Computed values

Formula	System	Method	Remark	Result
gas-phase abstraction Ru(acac)3 + OH → Ru(CH3C(O)CHC(CH2)O)(acac)2 + H2O	acac: acetylacetonate	ωB97X-D3(BJ)	-	transition-state entropy relative to the separated reactants at 298 K and 1 bar for the triplet pathway -153.5 J/(mol K); change in zero-point energy on going from the free reactants to the triplet transition state -3.7 kJ/mol
unpassivated Ge(100) reconstructed into asymmetric dimers with p(2×2) periodicity	band of the N-C stretch of CH3 bonded to N (mixed with the C-C stretch of CH3 bonded to C; the 3rd highest in wavenumber of 3 such; 3 modes per cell) at the reacting site after the step Hf(NEtMe)4 → Hf(NEtMe)3* + NEtMe*, 1.3 nm² cell	PBEsol	another conformer than in r2SCAN+rVV10; the product may have lower forms	harmonic vibrational frequency (intensity-weighted average) 991 cm^-1
aqueous-phase hydrolysis of the Zr-O linkage by water in the Zr(OH)F2-OZr(OH)3 cluster representing ZrO2	3 further explicit waters, in pure water, hydrolysis	ωB97M-V/C-PCM//B3LYP-D4	this method missed its lab check; the metal has fewer neighbors than in many solids, so may react far more easily than its film; the metal may hold too few waters; ωB97M-V's barriers on metals are below measured ones; forms with a further bridge, which can be much lower, were left out	activation free energy at 25 °C (largest rise from the reactants or any earlier minimum) 60.5 kJ/mol; log10 of the reaction rate per bond in 1/s from the Eyring equation for pure water at 25 °C 2.2
reaction CHC* → CH* + C* on Al-terminated D023-ZrAl3(110)	-	harmonic transition-state theory on r2SCAN+rVV10//rev-vdW-DF2	the same calculation in rev-vdW-DF2 missed its lab check on barriers; the saddle has no imaginary mode on a rigid slab	log10(kf/s⁻¹) at 200 °C -0.6; log10(kf/s⁻¹) at 300 °C 1.8; log10(kf/s⁻¹) at 400 °C 3.5; log10 of the reverse rate constant in s⁻¹ at 300 °C, per site at unit coverages -0.7